[LAK] CrAsS4, ultrathin sheet (remark: not the ground state): ionization potential = 6.44 eV
[PBEsol] SC16 GaAs(110), 12.2 Å film: electron affinity = 4.38 eV [experimental value: GaAs (F-43m): electron affinity = 4.07 eV (single crystal, (110) face, photoelectric threshold minus gap)]
[BLYP] rhombohedral GeSiCSn (R3m) (remark: doubtful: it includes the strain energy of another functional's geometry): formation energy = 0.42 eV per atom
[optB88-vdW] monoclinic Pt5SSe7Te2 (Cm), chlorine incorporated on the selenium sublattice (site 7 of 7), 7.14% Cl: density of states within about 0.4 eV of the Fermi level = 0.303 states/eV per atom
[r2SCAN] rhombohedral Li2TaNbO6 (R3), tungsten incorporated on the niobium sublattice, 1 in 4: net spin moment of the cell = 1 μB, largest spin moment on one atom = 0.675 μB
[r2SCAN+D3(BJ)-ATM] double perovskite LiLa2RuO6(010), 11.6 Å film (remark: not the ground state): largest spin moment on one atom = 1.562 μB
[MACE-MPA-0 (machine-learned potential)] monoclinic MnRh2Pd2In (Pm): shear modulus (Hill average) = 58.35 GPa, Young's modulus (Hill average) = 154.2 GPa
[r2SCAN] trigonal InBPAs (P3m1) (remark: doubtful: the gap is so narrow that the bands may be crossed or inverted): computed smallest direct gap = 0.280 eV
[PBE+D4] triclinic InGa3Al2P2As4 (P1), neutral missing aluminum atom (site 3 of 4), 24-atom cell (remark: doubtful): net spin moment of the cell = 0.481 μB, largest spin moment on one atom = 0.068 μB
[MACE-MPA-0 (machine-learned potential)] NiAl6 (R-3m), (11-20) surface, 5.6 Å film: surface energy = 1.05 J/m²
[PBE+rVV10L] monoclinic GaTaTe4 (P2/m), ultrathin sheet, 2 layers: work function = 4.86 eV
[PBEsol] rock-salt SnTe (Fm-3m), (001) surface, 15.7 Å film: ionization potential = 4.12 eV
[PBE] cubic Ti6Ir7Al16 (Fm-3m), neutral titanium on the aluminum site (13-fold site), 29-atom cell, from the pure elements: formation energy = -0.20 eV
[optB86b-vdW] cubic Li2MgTl(110) (Fm-3m), 7.1 Å film: work function = 3.75 eV
[PBEsol] YSc2N3 (I4/mmm), C substituting for N (next to 5 Sc and 1 Y), 1 in 15: substitution energy = 4.02 eV
[PET-OMat-S (machine-learned potential)] orthorhombic Rb2SnBr3Cl3 (Fmm2), neutral chlorine self-interstitial, 36-atom cell, from the pure elements: formation energy = 1.12 eV
[AM05] trigonal Sn2Si3C5 (P3m1), phosphorus incorporated on the carbon sublattice (site 5 of 5), 1 in 15 (remark: doubtful: it includes the strain energy of another functional's geometry): substitution energy = 0.64 eV
[PET-OMat-S (machine-learned potential)] trigonal YScGaN3 (P3m1), neutral nitrogen self-interstitial, under -3% of biaxial strain in the (0001) plane, 24-atom cell, from the pure elements: formation energy = 3.53 eV
[PBEsol] cubic K2WBr6 (Fm-3m) (remark: doubtful): density of states within about 0.4 eV of the Fermi level = 0.732 states/eV per atom
[PBE] rhombohedral PbSiS3 (R3c) (remark: doubtful: it includes the strain energy of another functional's geometry): formation energy = -0.45 eV per atom
[PBEsol] W2MoS4Se2, ultrathin sheet: ionization potential = 5.59 eV
[vdW-DF-cx] rhombohedral AgCrS2(11-20) (R3m), 5.2 Å film: work function = 5.01 eV
[LDA] Ga2O3, slab model of the (100) surface, about 12 Å thick: ionization potential = 7.47 eV
[PBEsol] rhombohedral NiFe(10-10) (R-3m), 4.3 Å film: mean distance to the nearest neighbour = 2.373 Å, distance between the film's outermost nuclei = 3.296 Å, shortest distance between two atoms = 2.328 Å